With scalar-relativistic LDA, we obtain for the boron–iridium neutral-atom pair in isolation (lowest electronic state found, relative to the separated-atom limit) (remark: not checked against measurements; lacks spin-orbit coupling, which matters here) an interatomic potential at 0.7 Å of 189.1 eV, an interatomic potential at 0.8 Å of 109.4 eV, an interatomic potential at 0.9 Å of 61.78 eV, an interatomic potential at 1 Å of 33.10 eV, an interatomic potential at 1.1 Å of 16.09 eV and an interatomic potential at 1.2 Å of 5.872 eV.